With HSEsol, we obtain for MgCd7Te8 [#216] (remark: without LO-TO splitting) a top zone-centre optical mode of 249 cm⁻¹. With r2SCANh, we obtain for Bi12HfO20 [#197] (remark: without LO-TO splitting) a top zone-centre optical mode of 705 cm⁻¹.